Computed values

- In3GaTe2Se2 (space group P3m1), neutral indium antisite on the tellurium site (next to 3 In), 32-atom simulation cell, with respect to the elemental phases: PBE+D3(BJ) (remark: doubtful) formation enthalpy 1.67 eV
- InGaAl5As7 (space group P1), neutral As interstitial, 28-atom cell, from the pure elements: PBE formation enthalpy 2.95 eV
- strontium copper oxide SrCu2O3 (space group Cmmm), neutral oxygen vacancy (6-fold site), 36-atom simulation cell, with respect to the elemental phases: SevenNet-l3i5 (machine-learned potential) formation enthalpy 2.66 eV
- Sn2SiGeC4 (space group P-4m2), neutral tin antisite on the silicon site, 32-atom simulation cell, with respect to the elemental phases: PBE (remark: doubtful: it includes the strain energy of another functional's geometry) formation enthalpy 2.49 eV